Computed values

GeSi2N4 (Pm) (-1.2% biaxial strain in the (100) plane) was studied in revPBE, where its calculated band gap equals 3.83 eV.
Within WC, MnFe<sub>4</sub> (#139) (remark: doubtful) is found to have a calculated band gap of 0.00 eV.
Within PBE+D3, Ge7Si (Cm) is found to have a calculated band gap of 0.00 eV.
Co<sub>4</sub>Pt<sub>3</sub>Pd (#47) (at 4 GPa) was studied in PBEsol, where its calculated band gap equals 0.00 eV.
Within HSEsol, HgTe (P63mc) is found to have a calculated band gap of 0.00 eV. When HgTe (zincblende, F-43m) is measured, the band gap is 0.0 eV (298 K, zero-gap, direct).
Within vdW-DF-cx, In<sub>2</sub>GaAlN<sub>4</sub> (#8) (+1.6% biaxial strain in the (001) plane) is found to have a calculated band gap of 0.81 eV.
Within PBE0@PBE, Li<sub>3</sub>AlAs<sub>2</sub>Mo<sub>2</sub>O<sub>14</sub> (#2) is found to have a calculated band gap of 5.46 eV.
Ga<sub>3</sub>AlN<sub>4</sub> (#156) (+2% biaxial strain in the (0001) plane) was studied in GW (G0W0@PBE), where its calculated band gap equals 3.33 eV. Measurements on Al0.25Ga0.75N (alloy, amorphous) find an optical gap of 4.1 eV (film, from transmission cutoff near 300 nm, UV-visible transmission).